{"compound": "cubic MgZn7Se8", "space_group": "F-43m", "system": "substitutional lead impurity at the zinc site (Pb_Zn), ordered alloy, 4-fold Se-coordinated 4b site, mean host bond length 2.47 Å, pure-element chemical potentials", "method": "HSE06", "remark": "not checked against measurements", "defect formation energy at mid-gap [eV]": 1.97, "most stable charge state with the Fermi level at midgap [e]": 0.00, "ΔE_f(q = +2) with the Fermi energy at the VBM [eV]": 0.54, "ΔE_f(q = +1) with the Fermi energy at the VBM [eV]": 0.96, "ΔE_f(q = 0) with the Fermi energy at the VBM [eV]": 1.97}